Calculated properties

formula; symmetry; functional; remark; result
tetragonal TaCu5Au4; P4/mmm, tetragonal; DFT (r2SCAN); elastically unstable; density 14.7 g/cm³
cubic TaWCr4; F-43m, cubic; DFT (r2SCAN); -; "magnetic moment at the Ta site 0.04 μB; magnetic moment at the W site 0.04 μB; magnetic moment at the Cr site 0.11 μB"
monoclinic Li2Ba2USe5; C2/m, monoclinic; r²SCAN+rVV10; -; magnetization M 0.00 μB per atom
orthorhombic La2Mg4CoIr; Amm2, orthorhombic; DFT (r2SCAN); -; avg. spin mag. moment per Co (own + induced) 1.51 μB
hexagonal La3CSb; P63/mmc, hexagonal; r²SCAN+rVV10; -; "average net Bader charge per La atom 1.24 e; average net Bader charge per C atom -1.86 e; average net Bader charge per Sb atom -1.85 e"
monoclinic Ag3Au7Zn2; P2/m, monoclinic; DFT (r2SCAN); -; "average net Bader charge per Ag atom 0.19 e; average net Bader charge per Au atom -0.24 e; average net Bader charge per Zn atom 0.53 e"
tetragonal CaMnIrSi2; I-4m2, tetragonal; DFT (r2SCAN); -; "orbital-resolved DOS at E_F for Ca 3d (eV⁻¹ per Ca atom) 0.21; orbital-resolved DOS at E_F for Mn 3d (eV⁻¹ per Mn atom) 0.36; orbital-resolved DOS at E_F for Ir 5d (eV⁻¹ per Ir atom) 0.28; orbital-resolved DOS at E_F for Si 3p (eV⁻¹ per Si atom) 0.16"
tetragonal Fe2PtAl; P4/mmm, tetragonal; DFT (r2SCAN); -; "magnetic moment at the Fe site 2.87 μB; magnetic moment at the Pt site 0.12 μB; magnetic moment at the Al site -0.11 μB"
monoclinic Li3P11; Cm, monoclinic; r²SCAN shifted to the HSE06 gap; -; "long-wavelength limit of the optical refractive index n_∞ 2.72; high-frequency dielectric constant 7.40; index of refraction at 589 nm 3.03; Δn (long-wavelength limit) 0.135; birefringence Δn at 589 nm 0.294; direct-transition absorption onset at α = 1 × 10⁴ cm⁻¹ 2.25 eV"
tetragonal Fe4Co2GeSi; P-4m2, tetragonal; DFT (r2SCAN); -; "Ge 4p orbital occupancy per atom 3.3; occupied Ge 4p band center relative to the Fermi level -4.80 eV; Si 3p orbital occupancy per atom 3.2; occupied Si 3p band center relative to the Fermi level -4.76 eV"
cubic (NH4)2PdBr6; Fm-3m, cubic; r²SCAN+rVV10; -; formation energy from the elements -0.53 eV atom⁻¹
tetragonal Y2Mn3Si5; P4/mnc, tetragonal; DFT (r2SCAN); -; "Mn–Si nearest-neighbor distance 2.39 Å; Y–Si nearest-neighbor distance 2.79 Å"
rhombohedral Mn3WO6; R-3, rhombohedral; r²SCAN+U; -; "elastic constant C11 218 GPa; elastic constant C12 113 GPa; elastic constant C13 104 GPa; elastic constant C33 173 GPa; elastic constant C44 55.5 GPa; elastic constant C14 -4.6 GPa"
orthorhombic Sc6Co2Te; Immm, orthorhombic; DFT (r2SCAN); -; calculated E_g 0.00 eV
triclinic C6H5N3O4; P-1, triclinic; DFT (r2SCAN); -; r2SCAN-calculated gap in the absence of spin-orbit effects 2.47 eV
hexagonal Y3CoAl3Ge2; P-62m, hexagonal; DFT (r2SCAN); -; "absorptive part of the interband relative permittivity at 3 eV 20; absorptive part of the interband relative permittivity at 5 eV 9.6"